First-principles data

Calculations on SrPd (space group Cmcm) with GGA-PBEsol yield a near-Fermi-level density of states (DOS, window half-width ≈ 0.2 eV) of 0.271 states/eV per atom, a Fermi velocity averaged over the Fermi surface of 3.391 10⁵ m/s, a direction-averaged Drude plasma frequency of 2.180 eV and a direction-averaged ρλ of 49.72 10⁻¹⁶ Ω m².
With r²SCAN, we obtain for LuZnNO (space group P4/mmm) a frequency of the lowest Γ-point optical mode (negative values denote imaginary frequencies) of -129.6 cm⁻¹.
Calculations on Ba8SiGe3O16 (space group Pm) with HSE yield a mean nearest-neighbour (NN) distance of silicon for a coordination number of 4 of 1.641 Å and a mean nearest-neighbour (NN) distance of germanium for a coordination number of 4 of 1.755 Å.
With OFR2, we obtain for PbPdBaSi2 (space group #107) a near-Fermi-level density of states (DOS, window half-width ≈ 0.2 eV) of 0.378 states/eV per atom.
With mTASK, we obtain for Cd4BeSe3Te2 (space group #44) (2 GPa) a theoretical bandgap of 2.1 eV.
With GGA-PBEsol, we obtain for In3BP3As (space group R3m) a near-Fermi-level density of states (DOS, window half-width ≈ 0.2 eV) of 0.057 states/eV per atom.
Calculations on Cu2RuW (space group #40) with r²SCAN yield an enthalpy of formation of 0.2 eV per atom.
With SevenNet-l3i5 (machine-learned potential), we obtain for Ta2Mo4CrWN4 (space group I4mm) an enthalpy of formation of -0.5 eV per atom.
With r2SCAN+rVV10, we obtain for AlGaNi (space group #216) (lattice fixed to that of CuGaAl) a magnetic moment per atom of 0.0 μB/atom.
Calculations on Al5InN4As2 (space group #146) (under biaxial strain of +2.4% in the (0001) plane) with GGA-PBEsol (remark: without LO-TO splitting) yield a highest phonon wavenumber at q = 0 (without LO–TO splitting) of 746 cm⁻¹.
With r²SCAN, we obtain for VScSi (space group #129) an atomic volume of 17 Å^3/atom.
With WC, we obtain for InGaS2 (space group C2/c) a harmonic average of the effective mass of holes over crystal directions of 0.464 m0.
Calculations on Mo2TiTa (space group #12) with GGA-PBEsol (remark: without LO-TO splitting) yield a highest phonon wavenumber at q = 0 (without LO–TO splitting) of 256 cm⁻¹.
With DFT-LDA, we obtain for cesium hexafluoroiodate(V) (CsIF6) (space group #148) (remark: without LO-TO splitting) a highest phonon wavenumber at q = 0 (without LO–TO splitting) of 549 cm⁻¹.
With PET-OMAD-S (machine-learned potential), we obtain for NbCu3SeTe3 (space group #160) an elastic constant C44 of 19.60 GPa, a VRH Poisson's ratio of 0.260, a polycrystalline longitudinal sound velocity of 3.130 km/s, a speed of sound (shear waves, polycrystal) of 1.782 km/s and a Debye temperature Θ_D from the average sound velocity of 203.1 K.
Calculations on AlNiRuNb (space group #216) with HISS yield a frequency of the lowest Γ-point optical mode (negative values denote imaginary frequencies) of 137.5 cm⁻¹.
With GGA-PBEsol, we obtain for TiTaN (space group P4/nmm) a near-Fermi-level density of states (DOS, window half-width ≈ 0.2 eV) of 0.471 states/eV per atom, a direction-averaged Drude plasma frequency of 3.859 eV, an in-plane Drude plasma frequency of 4.275 eV, a direction-averaged ρλ of 14.35 10⁻¹⁶ Ω m², an ab-plane ρ × λ of 12.04 10⁻¹⁶ Ω m² and a ρλ figure of merit for c-axis transport of 23.28 10⁻¹⁶ Ω m².
With DFT-LDA, we obtain for AlInZr2C (space group #123) an enthalpy of formation of -0.4 eV per atom.
With GGA-PBEsol, we obtain for GaAgAu2 (space group #166) a volumetric mass density of 14.19 g/cm³, an average nearest-neighbor distance of 2.757 Å, a lattice constant a of 2.953 Å, a lattice parameter c of 26.58 Å and a Ga-site bond length averaged over the 12 nearest neighbours of 2.835 Å.
Calculations on Tl2CaI4 (space group #12) with GGA-PBEsol yield an enthalpy of formation of -1.2 eV per atom.
With GGA-PBEsol, we obtain for GaAuNi2 (space group #225) an atomic volume of 13 Å^3/atom.
With GGA-PBEsol, we obtain for CuAuV3 (space group #107) an ab-plane ρ × λ of 9.170 10⁻¹⁶ Ω m², a VRH Poisson's ratio of 0.350, a polycrystalline longitudinal sound velocity of 5.262 km/s, a speed of sound (shear waves, polycrystal) of 2.526 km/s and a Debye temperature Θ_D from the average sound velocity of 356.0 K.
Calculations on AlAuS2 (space group #15) (under biaxial strain of +0.75% in the (001) plane) with PBEsol+D3 yield an atomic volume of 18 Å^3/atom.
With GGA-PBEsol, we obtain for Ba2Ag2S2Se (space group C2/m) a bulk elastic modulus of 45 GPa.